Calculated properties

DFT-PBEsol run on ScPtIn [No. 189], cell and coordinates from the r²SCAN meta-GGA finished: a-axis ρ₀λ figure of merit in the constant-mean-free-path approximation = 21.6 ×10⁻¹⁶ Ω m², product of bulk resistivity and electron mean free path for current along c, with constant mean free path = 9.33 ×10⁻¹⁶ Ω m², resistivity times electron mean free path (same λ for all states, from the directional mean of the conductivity) = 15.0 ×10⁻¹⁶ Ω m²
CCSD(T)//ωB97X-D3(BJ) run on gas-phase protolysis CoCp(CO)2 + N2H4 → Co(NH2NH)(CO)2 + CpH (remark: the same calculation in ωB97M-V missed its lab check on transition metals' reaction enthalpies; a large T1 diagnostic) finished: enthalpy change of the reaction at 298 K = 121.5 kJ/mol
transition-state theory on rev-vdW-DF2//r2SCAN+rVV10 run on clean copper (100) surface, reaction HfCl4 → HfCl3* + Cl* at a full inhibitor layer of aniline (bound by aniline → C6H6N* + ½ H2; 3.9 per nm²), 1.01 nm² supercell, gas pressure 10 Pa (remark: not checked against measurements; the inhibitors move aside, over an unknown barrier; the product can fall back, so it assumes a further step that takes 1 s; the top may be a constrained point on the way into the layer; with estimated vibrations) finished: log10 of the net rate per site in s⁻¹ at 150 °C, ignoring competing reactions = -8.5, log10 of the net rate per site in s⁻¹ at 250 °C, ignoring competing reactions = -9.2, log10 of the net rate per site in s⁻¹ at 350 °C, ignoring competing reactions = -9.6
ωB97M-V/SMD//B3LYP-D4 run on intermediate formed during Si–N scission of Si(CH₃)(OH)₂-NHSiH₃ (SiCN model cluster) by HF₂⁻ in water, 3 further explicit waters, etchant at 1 mol/L, associative path; at this point: adduct finished: Wiberg bond order (WBO) of the silicon–nitrogen bond to the leaving group = 0.30, net atomic charge of the silicon centre from intrinsic atomic orbitals = 1.81 e, IAO charge q(N) of the leaving atom = -0.96 e, Wiberg bond index of the newly formed Si–F bond = 0.52
r2SCAN+rVV10 run on tetragonal (P42/nmc) ZrO₂ co-doped with Y on 6.25% and Gd on 6.25% of the cation sites, with compensating vacancies on 3.12% of the O sites, relaxed lattice parameters and positions (zero stress), one Zr₂₈Y₂Gd₂O₆₂ SQS, no configurational averaging (remark: not checked against measurements) finished: shortest lattice parameter of the pseudocubic cell = 5.133 angstrom, pseudocubic lattice parameter b_pc, with a_pc ≤ b_pc ≤ c_pc = 5.136 angstrom, longest pseudocubic lattice constant = 5.159 angstrom
rev-vdW-DF2 run on reaction AlH3(N(CH3)3)* → AlH3* + N(CH3)3* on Al-terminated θ-CuAl2(001) precovered with 21.9 Cu per nm², slab area 1.46 × 10⁻¹⁴ cm² per cell (remark: the layer has a lower arrangement that the search missed; the barrier may be far too high, as the path may not begin at the reactant's lowest pose; the surface itself rearranges; counts from the reactant's rearranged layer; the top may be too high, as its layer is in a higher form than the reactant's; the layer is metastable) finished: d(Al–N) at the transition state for the bond being cleaved = 3.63 angstrom, absolute value of the transition-state imaginary frequency, frozen slab = 44 cm-1, Bader charge on the adsorbate in the transition state (net) = 0.30 e, ΔE_ZPE‡ for the forward reaction = -0.09 eV
r2SCAN+rVV10 run on wurtzite GaN with Y on 8.33% of the cation sites, (0001) film at 0% biaxial strain, one quasi-random Ga44Y4N48 cell (remark: this method missed its lab check) finished: high-frequency relative permittivity ε_∞ perpendicular to c = 5.59, optical dielectric constant along the c-axis = 5.73
unimolecular rate theory on ωB97M(2)//PBE0-D3(BJ) run on gaseous CH3C(CH3)NC(CH3)O, partial pressure 10 Pa in 100 Pa of N₂ (remark: the same calculation in ωB97M-V missed its lab check on main-group rates; faster routes may be missing) finished: log10 of an upper bound on the total one-step unimolecular decomposition rate in s⁻¹ at 100 °C = -25.1, log10 of an upper bound on the total one-step unimolecular decomposition rate in s⁻¹ at 200 °C = -15.7, log10 of an upper bound on the total one-step unimolecular decomposition rate in s⁻¹ at 300 °C = -9.5, log10 of an upper bound on the total one-step unimolecular decomposition rate in s⁻¹ at 400 °C = -5.2, lower bound on decomposition temperature T_dec, defined by a total one-step unimolecular rate of 0.01 s⁻¹ = 500 °C
ωB97M-V//ωB97X-D3(BJ) run on gaseous PbOF, name: fluorooxolead (remark: not checked against measurements; unsure, as CCSD(T) disagrees) finished: EA_vert = 2.34 eV
optB88-vdW//rev-vdW-DF2 run on reaction Mo(N(CH3)2)4* → Mo(N(CH3)2)3* + N(CH3)2* on Mo(321) (remark: this method puts whole depositions too far uphill) finished: ΔE_rxn (species adsorbed separately) = -2.20 eV
ωB97X-D3(BJ) run on gaseous RuCpCl(CO)2⁺, doublet, cation of: dicarbonylchloro(cyclopentadienyl)ruthenium finished: Hirshfeld spin density on Cl = 0.31, Hirshfeld spin population on each CO ligand = 0.02
r2SCAN+rVV10 run on Ti(NMe2)4 adsorbed on bare β-Ga2O3(010), molecularly adsorbed at 0.73 per nm² (remark: partly dissociated, with a bond stretched by over 18%; the surface is metastable, as it has a lower form; a bond of the surface opens) finished: net Bader charge of the adsorbate = 0.38 e, vacuum-level change caused by the adsorbate = -0.92 eV